Calculated properties

1. orthorhombic FeLu<sub>2</sub>N<sub>3</sub> (No. 71): r2SCAN meta-GGA conduction-band effective mass 0.45 m_e
2. trigonal Cd<sub>2</sub>SeCl<sub>2</sub> (No. 164): r2SCAN+rVV10 conduction-band effective mass 0.35 m_e
3. monoclinic NiCu<sub>2</sub>SiO<sub>5</sub> (No. 12): r2SCAN+U conduction-band effective mass 2.33 m_e
4. AgCuTeBr6 (R3): r2SCAN+D4 conduction-band effective mass 3.15 m_e
5. orthorhombic tungsten dichloride dioxide (WO<sub>2</sub>Cl<sub>2</sub>) (No. 42): r2SCAN+rVV10 conduction-band effective mass 1.67 m_e
6. triclinic GaPSeS<sub>3</sub> (No. 1): r2SCAN+rVV10 conduction-band effective mass 0.86 m_e
7. Si3AsP2Cl3 (P31m): r2SCAN+rVV10 conduction-band effective mass 0.33 m_e
8. Na5TaO5 (C2/c): r2SCAN meta-GGA conduction-band effective mass 0.55 m_e
9. tetragonal BeGeN<sub>2</sub> (No. 115): r2SCAN meta-GGA conduction-band effective mass 0.40 m_e
10. orthorhombic aluminum thiophosphate (AlPS<sub>4</sub>) (No. 23): r2SCAN meta-GGA conduction-band effective mass 1.01 m_e
11. tetragonal AuCsI<sub>2</sub>Br (No. 139): r2SCAN+rVV10 conduction-band effective mass 0.19 m_e
12. normal spinel magnesium orthostannate (No. 227): r2SCAN meta-GGA conduction-band effective mass 0.32 m_e
13. cubic SnTiBa<sub>2</sub>O<sub>6</sub> (No. 225): r2SCAN+rVV10 conduction-band effective mass 3.58 m_e
14. rhombohedral BeLiSb (No. 160): HSE06 with spin-orbit coupling where it matters conduction-band effective mass 0.39 m_e
15. orthorhombic ordered In<sub>0.25</sub>Ga<sub>0.75</sub>As<sub>0.25</sub>P<sub>0.75</sub> (No. 25): r2SCAN meta-GGA conduction-band effective mass 0.13 m_e
16. rhombohedral Mg<sub>4</sub>LiSb<sub>3</sub> (No. 166): r2SCAN meta-GGA conduction-band effective mass 0.30 m_e
17. AgI (Cmcm): r2SCAN+rVV10 conduction-band effective mass 0.47 m_e; vs observed: AgI (phase not stated): electron mass 0.53 m_e (weighted average over directions)
18. cubic Hg<sub>3</sub>Te<sub>2</sub>Cl<sub>2</sub> (No. 199): r2SCAN+rVV10 conduction-band effective mass 0.49 m_e
19. rhombohedral ordered Mg<sub>0.5</sub>Zn<sub>0.5</sub>GeO<sub>3</sub> (No. 146): r2SCAN meta-GGA conduction-band effective mass 0.31 m_e
20. monoclinic AgNa<sub>2</sub>SbS<sub>3</sub> (No. 8): r2SCAN meta-GGA conduction-band effective mass 0.61 m_e
21. Cd3SnSe5 (C222): r2SCAN+rVV10 conduction-band effective mass 0.17 m_e
22. tetragonal AlTcSi (No. 129): r2SCAN+rVV10 conduction-band effective mass 0.62 m_e
23. tetragonal FeCaO<sub>2</sub> (No. 115): r2SCAN+rVV10 conduction-band effective mass 0.34 m_e
24. orthorhombic In<sub>3</sub>AsSe<sub>2</sub>S (No. 38): r2SCAN meta-GGA conduction-band effective mass 0.14 m_e